Crystal, Case, Functional, Remark, Common logarithm of the rate in s⁻¹ per empty site for crossing the barrier from the gas at 1 Torr and 25 °C, Common logarithm of the rate in s⁻¹ per empty site for crossing the barrier from the gas at 1 Torr and 250 °C, Common logarithm of the rate in s⁻¹ per empty site for crossing the barrier from the gas at 1 Torr and 600 °C, log10 of the rate constant in s⁻¹ for passage from the adsorbed state through the TS at 25 °C, log10 of the rate constant in s⁻¹ for passage from the adsorbed state through the TS at 250 °C
α-cristobalite SiO2(101) with 4.9 Cl per nm², "etch step (*O)3SiCl + HCl(g) → (*O)2SiCl2 + *OH (HCl breaking the Si-O back bond), 1.63 nm² cell", transition-state theory on r2SCAN+rVV10, this method missed its lab check on barriers, -23.8, -12.7, -6.8, -17.5, -5.4